In2GaAlP4 [Cm], (0 1 0) face, t_film = 10.0 Å by PBEsol => ionization potential (IP) 5.37 eV
Na3LiAgCl3Br2 [Imm2], (100) surface, 7.9 Å film by PBE+D3(BJ) => ionization potential (IP) 5.49 eV
In2SeS, neutral S_Se defect in a sheet, simulation box of 36 atoms by PBEsol (remark: doubtful) => ionization potential (IP) 6.27 eV
Sn3SSe5 [P31m], freestanding sheet, 2-layer by LDA (remark: doubtful) => ionization potential (IP) 6.32 eV
indium monoantimonide, slab cut parallel to the (110) plane, t ≈ 12 Å, outermost Sb atoms replaced with P by HSE06@PBE => ionization potential (IP) 5.01 eV
SrZn2Sb2 [P-3m1], (11-20) surface, 4.5 Å film by r2SCAN => ionization potential (IP) 4.39 eV
m-hafnium dioxide, (0 0 1) face, t_film = 5.2 Å by PBE (remark: doubtful: the cells may differ in a second way, such as a distortion that only some of them made, so their differences needn't come from the stated change) => ionization potential (IP) 6.85 eV
KF [Fm-3m], (001) surface, 13.5 Å film by PBE0@PBE => ionization potential (IP) 8.18 eV; vs experimental value: KF (Fm-3m): ionisation energy 10.44 eV (photoelectric threshold)
Mg4ZnO5 [Immm], (0 0 1) face, t_film = 22.4 Å by RPBE => ionization potential (IP) 4.11 eV
moganite (SiO2) [C2/c], (001) surface, 10.3 Å film by PBE0@PBE => ionization potential (IP) 8.46 eV; vs experimental value: SiO2 (amorphous): ionisation energy 9.4 eV
In2NP [R3m], (11-20) face, t_film = 3.8 Å by LDA => ionization potential (IP) 5.52 eV
chalcopyrite CGSe, (1 1 0) face, t_film = 8.0 Å by RPBE => ionization potential (IP) 5.06 eV
β-trisilicon tetranitride, (0001) face, t_film = 7.3 Å by HSE06@PBE => ionization potential (IP) 6.68 eV
Cd2ZnS2Se [I-4m2], (1 0 0) face, t_film = 4.1 Å by PBE0@PBE => ionization potential (IP) 6.64 eV
Li3Bi, (0001) film, about 8 Å thick by HSE03 => ionization potential (IP) 3.30 eV
PbSb2O6-type calcium metaantimonate, (11-20) face, t_film = 7.9 Å by HSE06@PBE => ionization potential (IP) 8.51 eV
rhombohedral perovskite lanthanum aluminum oxide, (11-20) face, t_film = 10.7 Å by PW91 => ionization potential (IP) 6.29 eV
Sb4S3SeTe2 [Pm], freestanding sheet, 3-layer by r²SCAN+D4 (remark: doubtful) => ionization potential (IP) 4.67 eV
rock-salt CaO [Fm-3m], (110) surface, 13.7 Å film by PBE => ionization potential (IP) 3.66 eV
wurtzite GaP [P63mc], (10-10) surface, 6.6 Å film by PBEsol+SOC => ionization potential (IP) 5.37 eV; vs experimental value: GaP (F-43m): ionisation energy 5.86 eV
InAlAsSb [R3m], (11-20) face, t_film = 4.4 Å by PBEsol => ionization potential (IP) 5.11 eV
r-boron nitride, freestanding sheet, 2-layer by HSE06@PBE (remark: doubtful) => ionization potential (IP) 6.56 eV
InAl2Sb3 [I-4m2], (100) surface, 11.1 Å film by WC => ionization potential (IP) 4.73 eV
InI [Cmcm], (100) surface, 9.5 Å film by r²SCAN+D4 => ionization potential (IP) 5.41 eV
ZrTiP2Cl2, Bi_Ti defect in a sheet, 1 of 6 replaced by r2SCAN (remark: doubtful) => ionization potential (IP) 5.90 eV
t-zirconium oxide, (1 0 0) face, t_film = 9.0 Å by r2SCAN => ionization potential (IP) 5.34 eV
nickel thiogallate, freestanding sheet by r2SCAN => ionization potential (IP) 4.98 eV
GeSiO4 [I41md], (1 1 0) face, t_film = 6.5 Å by HSE06@PBE => ionization potential (IP) 9.86 eV
Bi3SbTe6, neutral v_Te defect (site 5 of 6) in a sheet, simulation box of 20 atoms by PBEsol+D3(BJ) (remark: doubtful) => ionization potential (IP) 4.82 eV
BaMoS4 [I41/a], (0 0 1) face, t_film = 12.2 Å by HSE06@PBE => ionization potential (IP) 6.36 eV
Ga6Te3SeS2, freestanding sheet by r2SCAN (remark: doubtful) => ionization potential (IP) 5.18 eV
PtS2 [P-3m1], sheet, 2 layers by PBE+D3(BJ) => ionization potential (IP) 5.52 eV